Calculated properties

Calculations on a regular As-As bond near the Al2O3/As-terminated GaAs(001) interface (1.5 Å into the GaAs from interface 2, the lower As-terminated (001) face of GaAs against Al2O3, total charge 0, reaction: As-As + H2O → As-OH + H-As) with r2SCAN (remark: one path at one site in one model; may include a change elsewhere in the stack; more than one step, with one saddle converged; only H's modes are counted, with one too many at the saddle; not checked against measurements) yield a zero-point correction to the forward barrier (with hydrogen) of -0.119 eV, a zero-point correction to the forward barrier (with deuterium) of -0.084 eV, a zero-point correction to the reverse barrier (with hydrogen) of -0.032 eV, a zero-point correction to the reverse barrier (with deuterium) of -0.022 eV, a zero-point correction to the reaction energy (with hydrogen) of -0.088 eV and a zero-point correction to the reaction energy (with deuterium) of -0.062 eV.

With r2SCAN+rVV10, we obtain for an O vacancy near the interface of amorphous Al2O3 on monolayer MoS2 (1.5 Å into the amorphous Al2O3 from interface 1, total charge +2, reaction: H in the O vacancy + H on a nearby anion → the vacancy + H2) (remark: one path at one site in one model; may include a change elsewhere in the stack; the products have a lower arrangement; only H's modes are counted; not checked against measurements) a zero-point correction to the forward barrier (with hydrogen) of -0.111 eV, a zero-point correction to the forward barrier (with deuterium) of -0.078 eV, a zero-point correction to the reverse barrier (with hydrogen) of -0.001 eV, a zero-point correction to the reverse barrier (with deuterium) of -0.001 eV, a zero-point correction to the reaction energy (with hydrogen) of -0.110 eV and a zero-point correction to the reaction energy (with deuterium) of -0.078 eV.